First-principles data

According to r2SCAN, BaTc3N6 (P-62m) has a formation energy of -0.35 eV/atom.

According to r2SCAN, cubic Mg3TiNi2 (Fd-3m) has a bulk modulus of 87 GPa.

At the HSE06 with spin-orbit coupling level, orthorhombic Sn2S (Imma) shows a band gap by HSE06 with spin-orbit coupling of 0.35 eV, an inversion energy by HSE06 (negative if inverted) of 0.65 eV and a topological band gap by HSE06 of 0.00 eV.

According to TASK, tetragonal TaAlC2 (I-42d) has a computed excess of the least direct gap over the band gap in TASK of 0.10 eV.